DFT results

| Formula | Symmetry | System | Method | Work function [eV] |
|---|---|---|---|---|
| WMo | Amm2 | (010) surface, 6.7 Å film | DFT (PBEsol) | 4.9 |
| MgZnIn | - | film with its surfaces parallel to the (11-20) planes, ≈9 Å thick, In → Al substitution at the outermost In sites | HSE06 hybrid DFT | 4.2 |